First-principles data

BaSrPtBr (space group P2_1/m), using the BaSrPtI cell parameters by r²SCAN → lowest optical phonon at the zone centre (negative if imaginary) 30.83 cm⁻¹
NbVW2 (space group P4/mmm) by PBEsol (remark: without LO-TO splitting) → highest zone-center phonon frequency 321 cm⁻¹
SiF4 (space group I-43m) by HSE06+D3 (remark: without LO-TO splitting) → highest zone-center phonon frequency 987 cm⁻¹
AgAl7 (space group P4/mmm) by PBEsol → bulk modulus 87 GPa